Simulation summary

Compound	Case	Theory	Remark	Result
Pca2₁ ZrO2 with 6.25% Ce on the cation sites	(111) film at 0% biaxial strain, one quasi-random Zr30Ce2O64 cell, lowest unconstrained path found for polarization reversal in 32 formula units	HSE06 on r2SCAN+rVV10 geometries	not checked against measurements	switching barrier Eb 30.7 meV per formula unit
wurtzite GaN doped with 8.33% Lu on the cation sites	(0001) film at -1% biaxial strain, one quasi-random Ga44Lu4N48 cell, lowest unconstrained path found for polarization reversal in 48 formula units	HSE06 on r2SCAN+rVV10 geometries	not checked against measurements	switching barrier Eb 101.9 meV per formula unit
wurtzite AlN doped with 33.3% Sc on the cation sites	(0001) film at -3% biaxial strain, one quasi-random Al32Sc16N48 cell, lowest unconstrained path found for polarization reversal in 48 formula units	HSE06 on r2SCAN+rVV10 geometries	not checked against measurements	switching barrier Eb 61.2 meV per formula unit
polar Pca2₁ phase of HfO2 with 6.25 cat.% Ca and 6.25 cat.% Mo	stress-free, one quasi-random Hf28Ca2Mo2O64 cell, lowest unconstrained path found for polarization reversal in 32 formula units	HSE06 on r2SCAN+rVV10 geometries	not checked against measurements; the saddle is unconfirmed	switching barrier Eb 14.4 meV per formula unit
wurtzite AlN doped with 50% Y on the cation sites	stress-free, one quasi-random Al24Y24N48 cell, lowest unconstrained path found for polarization reversal in 48 formula units	LDA	not checked against measurements	switching barrier Eb 30.8 meV per formula unit
wurtzite GaN with Y on 16.7% of the cation sites	(0001) film at +1% biaxial strain, one quasi-random Ga40Y8N48 cell, uniform polarization reversal through the layered hexagonal structure	r2SCAN	not checked against measurements	switching barrier Eb 400.0 meV per formula unit; relative energy of the reversed state (initial state = 0, dopants not redistributed) 1.8 meV per formula unit
polar orthorhombic (Pca21) ZrO2 with Zn on 9.38% of the cation sites and compensating vacancies on 4.69% of the O sites	stress-free, one quasi-random Zr29Zn3O61 cell, uniform polarization reversal with oxygen crossing the cation planes, through Pbcm	r2SCAN+rVV10	not checked against measurements	switching barrier Eb 134.4 meV per formula unit; relative energy of the reversed state (initial state = 0, dopants not redistributed) 47.7 meV per formula unit; switched charge density along c divided by two (Ps) 69.2 μC/cm2
Nb- and N-doped o-Hf0.5Zr0.5O2 (Pca2₁), Nb on 12.5% of cation sites and N on 6.25% of anion sites	stress-free, one quasi-random Hf14Zr14Nb4O60N4 cell, uniform polarization reversal with oxygen crossing the cation planes, through Pbcm	PBEsol	not checked against measurements	switching barrier Eb 132.1 meV per formula unit; relative energy of the reversed state (initial state = 0, dopants not redistributed) 6.4 meV per formula unit; switched charge density along c divided by two (Ps) 66.3 μC/cm2
polar orthorhombic (Pca21) HfO2 with Se on 6.25% of the anion sites	stress-free, Hf32O60Se4 cell, lowest unconstrained path found for polarization reversal in 32 formula units	HSE06 on r2SCAN+rVV10 geometries	not checked against measurements; the path passes a structure below both polar states	switching barrier Eb 7.6 meV per formula unit
polar orthorhombic (Pca21) Hf0.5Zr0.5O2 with Sc on 6.25% of the cation sites and compensating vacancies on 1.56% of the O sites	(111) film at -3% biaxial strain, one quasi-random Hf15Zr15Sc2O63 cell, uniform polarization reversal with the polar and spacer layers swapping roles	LDA	not checked against measurements	switching barrier Eb 41.2 meV per formula unit; relative energy of the reversed state (initial state = 0, dopants not redistributed) 22.1 meV per formula unit; switched charge density along c divided by two (Ps) 58.4 μC/cm2
wurtzite Al0.83Sc0.17N with La on 12.5% of the cation sites	stress-free, one quasi-random Al34Sc8La6N48 cell, uniform polarization reversal through the layered hexagonal structure	HSE06 on r2SCAN+rVV10 geometries	not checked against measurements	switching barrier Eb 194.3 meV per formula unit
wurtzite AlN doped with 8.33% B on the cation sites	(0001) film at +1% biaxial strain, one quasi-random Al44B4N48 cell, uniform polarization reversal through the layered hexagonal structure	r2SCAN+rVV10	not checked against measurements	switching barrier Eb 341.2 meV per formula unit; relative energy of the reversed state (initial state = 0, dopants not redistributed) 0.0 meV per formula unit
Hf0.5Zr0.5O2 (polar orthorhombic, Pca2_1) with Ca on 3.12% of cation sites and O-site vacancies of which 1.56% of O sites are compensating and 1.56% uncompensated	stress-free, one quasi-random Zr16Hf15CaO62 cell, lowest unconstrained path found for polarization reversal in 32 formula units	LDA	not checked against measurements; the saddle is unconfirmed; a path that begins at a vacancy wasn't tried	switching barrier Eb 38.9 meV per formula unit
wurtzite Al0.67Sc0.33N doped with 8.33% La on the cation sites	(0001) film at +2% biaxial strain, one quasi-random Al28Sc16La4N48 cell, lowest unconstrained path found for polarization reversal in 48 formula units	r2SCAN+rVV10	not checked against measurements	switching barrier Eb 47.2 meV per formula unit
Pca2₁ ZrO2 with 6.25% Ge on the cation sites	(001) film at -1% biaxial strain, one quasi-random Zr30Ge2O64 cell, uniform polarization reversal with the polar and spacer layers swapping roles	r2SCAN	not checked against measurements	switching barrier Eb 17.6 meV per formula unit; relative energy of the reversed state (initial state = 0, dopants not redistributed) 0.0 meV per formula unit; switched charge density along c divided by two (Ps) 44.4 μC/cm2
polar orthorhombic (Pca21) HfO2 with Fe on 6.25% of the cation sites and compensating vacancies on 1.56% of the O sites	stress-free, one quasi-random Hf30Fe2O63 cell, uniform polarization reversal with the polar and spacer layers swapping roles	PBEsol	not checked against measurements; another path to the same state is lower	switching barrier Eb 81.7 meV per formula unit
polar Pca2₁ phase of Hf0.5Zr0.5O2 with 6.25 cat.% In and 6.25 cat.% Ta	stress-free, one quasi-random Hf14Zr14In2Ta2O64 cell, uniform polarization reversal through the tetragonal structure	r2SCAN+rVV10	not checked against measurements	switching barrier Eb 59.9 meV per formula unit; relative energy of the reversed state (initial state = 0, dopants not redistributed) -1.9 meV per formula unit; switched charge density along c divided by two (Ps) 53.5 μC/cm2
polar orthorhombic (Pca21) ZrO2 with Mg on 6.25% of the cation sites and compensating vacancies on 3.12% of the O sites	stress-free, one quasi-random Zr30Mg2O62 cell, uniform polarization reversal with the polar and spacer layers swapping roles	HSE06 on r2SCAN+rVV10 geometries	not checked against measurements	switching barrier Eb 28.7 meV per formula unit
Pca2₁ HfO2 with 6.25% Ti on the cation sites	(111) film at -3% biaxial strain, one quasi-random Hf30Ti2O64 cell, lowest unconstrained path found for polarization reversal in 32 formula units	r2SCAN+rVV10	not checked against measurements; the path passes a structure below both polar states	switching barrier Eb 16.7 meV per formula unit
polar Pca2₁ orthorhombic Hf0.5Zr0.5O2	(001) film at 0% biaxial strain, one quasi-random Hf16Zr16O64 cell, uniform polarization reversal with the polar and spacer layers swapping roles	r2SCAN	not checked against measurements	switching barrier Eb 63.1 meV per formula unit; switched charge density along c divided by two (Ps) 52.0 μC/cm2
polar orthorhombic (Pca21) HfO2 with Ba on 9.38% of the cation sites and compensating vacancies on 4.69% of the O sites	stress-free, one quasi-random Hf29Ba3O61 cell, uniform polarization reversal with the polar and spacer layers swapping roles	HSE06 on r2SCAN+rVV10 geometries	not checked against measurements; a more distorted form of the stress-free polar phase is lower; includes an atom's hop to another site; may be too low, as this method's own top may lie elsewhere; another path to the same state is lower	switching barrier Eb 39.3 meV per formula unit
La- and F-doped o-ZrO2 (Pca2₁), La on 3.12% of cation sites and F on 1.56% of anion sites	stress-free, one quasi-random Zr31LaO63F cell, uniform polarization reversal with oxygen crossing the cation planes, through Pbcm	LDA	not checked against measurements	switching barrier Eb 129.7 meV per formula unit; relative energy of the reversed state (initial state = 0, dopants not redistributed) -0.1 meV per formula unit; switched charge density along c divided by two (Ps) 65.6 μC/cm2
polar orthorhombic (Pca21) HfO2 with Mn on 6.25% of the cation sites and compensating vacancies on 3.12% of the O sites	stress-free, one quasi-random Hf30Mn2O62 cell, lowest unconstrained path found for polarization reversal in 32 formula units	r2SCAN+rVV10	not checked against measurements	switching barrier Eb 32.4 meV per formula unit
polar Pca2₁ phase of Hf0.5Zr0.5O2 with 12.5 cat.% Ga and 12.5 cat.% Ta	stress-free, one quasi-random Hf12Zr12Ga4Ta4O64 cell, uniform polarization reversal with oxygen crossing the cation planes, through Pbcm	HSE06 on r2SCAN+rVV10 geometries	not checked against measurements	switching barrier Eb 169.2 meV per formula unit
wurtzite ZnO doped with 41.7% Mg on the cation sites	stress-free, one quasi-random Zn28Mg20O48 cell, lowest unconstrained path found for polarization reversal in 48 formula units	r2SCAN+rVV10	not checked against measurements; its saddle is one of uniform reversal	switching barrier Eb 40.1 meV per formula unit
hexagonal wurtzite Al0.75Sc0.25N with 8.33% anion-site P doping	stress-free, one quasi-random Al36Sc12P4N44 cell, uniform polarization reversal through the layered hexagonal structure	PBEsol	not checked against measurements	switching barrier Eb 173.6 meV per formula unit; relative energy of the reversed state (initial state = 0, dopants not redistributed) 31.0 meV per formula unit; switched charge density along c divided by two (Ps) 103.6 μC/cm2
cation-deficient wurtzite AlN with 4.17% of cation sites vacant to compensate O on 12.5% of anion sites	stress-free, Al46N42O6 cell, uniform polarization reversal through the layered hexagonal structure	PBEsol	not checked against measurements	switching barrier Eb 162.4 meV per formula unit; relative energy of the reversed state (initial state = 0, dopants not redistributed) 0.0 meV per formula unit
polar Pca2₁ phase of HfO2 with 12.5 cat.% La and 6.25 cat.% Mo	stress-free, one quasi-random Hf26La4Mo2O64 cell, uniform polarization reversal with the polar and spacer layers swapping roles	r2SCAN+rVV10	not checked against measurements	switching barrier Eb 25.2 meV per formula unit; relative energy of the reversed state (initial state = 0, dopants not redistributed) 17.0 meV per formula unit; switched charge density along c divided by two (Ps) 43.9 μC/cm2
polar orthorhombic (Pca21) Hf0.5Zr0.5O2 with Gd on 12.5% of the cation sites and Nb on 12.5% of the cation sites	stress-free, one quasi-random Hf12Zr12Gd4Nb4O64 cell, uniform polarization reversal with oxygen crossing the cation planes, through Pbcm	LDA	not checked against measurements	switching barrier Eb 120.8 meV per formula unit; relative energy of the reversed state (initial state = 0, dopants not redistributed) 0.7 meV per formula unit; switched charge density along c divided by two (Ps) 66.0 μC/cm2
polar orthorhombic (Pca21) Hf0.5Zr0.5O2 with Be on 3.12% of the cation sites and compensating vacancies on 1.56% of the O sites	stress-free, one quasi-random Zr16Hf15BeO63 cell, uniform polarization reversal with oxygen crossing the cation planes, through Pbcm	LDA	not checked against measurements	switching barrier Eb 141.6 meV per formula unit; relative energy of the reversed state (initial state = 0, dopants not redistributed) 0.7 meV per formula unit; switched charge density along c divided by two (Ps) 70.9 μC/cm2
GaN (wurtzite), Zn content 12.5% and Si content 12.5% of cation sites	stress-free, one quasi-random Ga36Zn6Si6N48 cell, uniform polarization reversal through the layered hexagonal structure	LDA	not checked against measurements	switching barrier Eb 449.3 meV per formula unit; relative energy of the reversed state (initial state = 0, dopants not redistributed) 1.1 meV per formula unit; switched charge density along c divided by two (Ps) 138.9 μC/cm2
polar orthorhombic (Pca21) Hf0.5Zr0.5O2 with Co on 3.12% of the cation sites and compensating vacancies on 1.56% of the O sites	stress-free, one quasi-random Zr16Hf15CoO63 cell, uniform polarization reversal with the polar and spacer layers swapping roles	PBEsol	not checked against measurements	switching barrier Eb 54.5 meV per formula unit; relative energy of the reversed state (initial state = 0, dopants not redistributed) 19.6 meV per formula unit; switched charge density along c divided by two (Ps) 51.0 μC/cm2